Simulation summary

Compound	Space group	System	Method	Remark	Result	expt.
BaCuSb	P63/mmc	+1% biaxial strain in the (10-10) plane	DFT (PBEsol)	-	lattice constant c 9.504 Å; density 6.285 g/cm³; mean distance to the nearest neighbour 2.914 Å; shortest distance from Sb to its first shell of neighbours 2.616 Å; longest distance from Sb to its first shell of neighbours 2.634 Å; strain normal to the (10-10) plane -0.728 %	unstrained BaCuSb (BeZrSi type, P63/mmc): a = 4.614, c = 9.412 Å
tetragonal ordered MnAl0.5Ga0.5	P4/mmm, no. 123	-	HSE06 hybrid DFT	doubtful	lowest optical phonon at the zone centre (negative if imaginary) 154.3 cm⁻¹	-
Cu3SbTe4	P-43m	-	MACE-MPA-0 (machine-learned potential)	without LO-TO splitting	highest zone-center phonon frequency 157 cm⁻¹	-
trigonal NbPt2Se5Te	P3m1, no. 156	-	r2SCAN+rVV10	-	volume 22.8 Å³ per atom	-
monoclinic KBa2Fe6As6	C2/m, no. 12	-	DFT (PBE)	-	lattice constant a 16.76 Å; lattice constant b 5.583 Å; lattice constant c 7.088 Å; β of the conventional cell 113.2 °	-
hexagonal Pt2Si3	P6_3/mmc, no. 194	uniaxial strain ∥ [11-20]: +0.5%	OFR2	-	calculated band gap 0.00 eV	-
monoclinic AgAlSe2O8	C2/m, no. 12	pressure: 6 GPa	DFT (PBEsol)	doubtful	hole mass (harmonic mean over directions) 1.883 m_e	-
Nb4Ag3Au5	I4mm	-	MACE-MPA-0 (machine-learned potential)	-	elastic constant C11 147.6 GPa; elastic constant C12 153.5 GPa; elastic constant C13 107.2 GPa; elastic constant C33 169.9 GPa; elastic constant C44 45.49 GPa	-
orthorhombic PbSiCSn	Pmm2, no. 25	lattice fixed to that of GeSiCSn	HSE06 hybrid DFT	-	density of states within about 0.2 eV of the Fermi level 0.126 states/eV per atom	-
rhombohedral GeBi2Se4	R-3m, no. 166	under biaxial strain of -0.8% in the (0001) plane	DFT (PBEsol)	-	volume 24.5 Å³ per atom	-
Ti2Ag3	Cmcm	-	HSE06 hybrid DFT	-	calculated band gap 0.00 eV	-
cubic MoCo2Al	Fm-3m, no. 225	collinear uudd ordering	DFT-LDA	doubtful	energy relative to the parallel start 22.86 meV per Co atom	-